Crystal & Space group & System & Functional & n (film, λ = 365 nm) & Film k at 365 nm \\
\hline
Sc3Ru4Sn & Im-3m & gap: HSE06, wavelength: 365, period: 100, width: 30, height: 100 & r2SCAN, with independent particles & 3.93 & 2.45 \\
Al$_{4}$Ga$_{4}$OsRu$_{3}$ & C2, monoclinic & gap: own, wavelength: 365, period: 100, width: 30, height: 150 & r2SCAN, with independent particles & 3.47 & 2.25 \\
Ir$_{3}$Hf$_{5}$B & P6$_{3}$/mcm, hexagonal & gap: HSE06, wavelength: 365, period: 100, width: 30, height: 150 & PBEsol, with independent particles & 2.71 & 2.79 \\
Mn15WO32 & Fmmm & gap: HSE06, wavelength: 365, period: 100, width: 30, height: 150 & r2SCAN+U, with independent particles & 3.21 & 1.29 \\
ZrPtSn & F-43m & gap: HSE06, wavelength: 365, period: 100, width: 30, height: 150 & PBEsol with the gap of HSE06, with independent particles & 4.05 & 3.76 \\
ScOsSi3 & Cmmm & gap: HSE06, wavelength: 365, period: 100, width: 30, height: 150 & r2SCAN, with independent particles & 2.80 & 1.97 \\
Al$_{4}$Be$_{20}$RuCo$_{4}$Si & R3m, rhombohedral & gap: own, wavelength: 365, period: 100, width: 30, height: 150 & r2SCAN with the gap of VASP's r2SCAN, with independent particles & 3.85 & 2.62 \\
Al$_{5}$Mn$_{6}$Si$_{6}$ & I4/mmm, tetragonal & gap: HSE06, wavelength: 365, period: 100, width: 30, height: 150 & r2SCAN+rVV10, with independent particles & 4.11 & 2.40 \\
Ir$_{4}$VNb$_{2}$TaGe$_{4}$ & Pmm2, orthorhombic & gap: HSE06, wavelength: 365, period: 100, width: 27, height: 150 & r2SCAN with the gap of HSE06, with independent particles & 4.05 & 2.45 \\
Ir$_{8}$V$_{2}$Nb$_{3}$Ta$_{3}$Ge$_{8}$ & P-4, tetragonal & gap: own, wavelength: 365, period: 100, width: 30, height: 150 & r2SCAN, with independent particles & 3.69 & 2.43 \\
Ir$_{3}$HfH & Pm-3m, cubic & gap: HSE06, wavelength: 365, period: 100, width: 30, height: 150 & r2SCAN, with independent particles & 4.53 & 3.07 \\
Fe$_{10}$Ta$_{9}$Hf$_{2}$Sr$_{4}$Sb$_{11}$S$_{4}$ & I-4m2, tetragonal & gap: HSE06, wavelength: 365, period: 100, width: 30, height: 150 & r2SCAN, with independent particles & 2.97 & 2.43 \\
Cd2SbAs3 & C2 & gap: G0W0, wavelength: 365, period: 100, width: 30, height: 150 & r2SCAN+rVV10 with the gap of G0W0 from r2SCAN, with independent particles & 3.62 & 3.05 \\
C40 NbSi$_{2}$ & P6$_{2}$22, hexagonal & gap: HSE06, wavelength: 365, period: 100, width: 30, height: 150 & PBEsol, with independent particles & 4.12 & 2.78 \\
V$_{4}$Cu$_{3}$CaO$_{12}$ & R-3, rhombohedral & gap: HSE06, wavelength: 365, period: 100, width: 30, height: 150 & r2SCAN+U, with independent particles & 2.74 & 1.13 \\
Pt$_{2}$PdCuO$_{4}$ & P2/m, monoclinic & gap: HSE06, wavelength: 365, period: 100, width: 30, height: 150 & r2SCAN+U, with independent particles & 2.69 & 1.13 \\
Sc$_{2}$PbTe$_{3}$Se & Pnma, orthorhombic & gap: G0W0, wavelength: 365, period: 100, width: 30, height: 150 & r2SCAN with the gap of G0W0 from r2SCAN, with independent particles & 3.77 & 2.35 \\
CdBaSi & P4/nmm, tetragonal & gap: HSE06, wavelength: 365, period: 100, width: 30, height: 150 & r2SCAN, with independent particles & 2.36 & 3.01 \\
AuSr$_{2}$Si$_{3}$ & P6/mmm, hexagonal & gap: HSE06, wavelength: 365, period: 100, width: 30, height: 150 & r2SCAN, with independent particles & 2.90 & 2.20 \\
Ca3ScGe4 & Pmm2 & gap: HSE06, wavelength: 365, period: 100, width: 30, height: 150 & r2SCAN, with independent particles & 2.77 & 2.48 \\
SbSiSe$_{3}$ & R-3, rhombohedral & gap: HSE06, wavelength: 365, period: 100, width: 30, height: 150 & r2SCAN+rVV10 with the gap of HSE06, with independent particles & 3.98 & 2.28 \\
AlRuSc$_{2}$ & P4/mmm, tetragonal & gap: HSE06, wavelength: 365, period: 100, width: 30, height: 150 & r2SCAN, with independent particles & 2.83 & 2.52 \\
RuWO4 & P21212 & gap: G0W0, wavelength: 365, period: 100, width: 30, height: 150 & r2SCAN+U with the gap of G0W0 from r2SCAN, with independent particles & 2.77 & 1.83 \\
Ir$_{2}$CoVTaMgSb$_{3}$ & Cm, monoclinic & gap: G0W0, wavelength: 365, period: 100, width: 30, height: 150 & r2SCAN with the gap of G0W0 from r2SCAN, with independent particles & 3.50 & 2.51 \\
Bi$_{3}$Pt$_{2}$PdIr$_{6}$Hf$_{6}$Sc$_{3}$Sb$_{6}$ & Imm2, orthorhombic & gap: HSE06, wavelength: 365, period: 100, width: 28, height: 150 & r2SCAN with the gap of HSE06, with independent particles & 4.01 & 2.49 \\
SnBi$_{2}$S$_{4}$ & R-3m, rhombohedral & gap: G0W0, wavelength: 365, period: 100, width: 30, height: 150 & r2SCAN with the gap of G0W0 from r2SCAN, with independent particles & 4.14 & 3.15 \\
CaBeAlSiAs & P3m1 & gap: own, wavelength: 365, period: 100, width: 30, height: 150 & r2SCAN, with independent particles & 4.26 & 2.17 \\
orthorhombic PdSe$_{2}$ & - & gap: HSE06, wavelength: 365, period: 100, width: 30, height: 150 & r2SCAN, with independent particles & 2.61 & 2.11 \\
CuLiO$_{2}$ & C2/m, monoclinic & gap: HSE06, wavelength: 365, period: 100, width: 30, height: 150 & r2SCAN with the gap of HSE06, with independent particles & 2.93 & 0.43 \\
AlCuSi$_{2}$As$_{4}$ & I-4, tetragonal & gap: G0W0, wavelength: 365, period: 100, width: 30, height: 150 & r2SCAN with the gap of G0W0 from r2SCAN, with independent particles & 3.77 & 1.85 \\
Re$_{4}$CrN$_{3}$ & P-6m2, hexagonal & gap: HSE06, wavelength: 365, period: 100, width: 30, height: 150 & r2SCAN, with independent particles & 3.73 & 2.55 \\
Re$_{2}$WZr$_{6}$ & Cmcm, orthorhombic & gap: HSE06, wavelength: 365, period: 100, width: 30, height: 150 & r2SCAN, with independent particles & 3.23 & 3.07 \\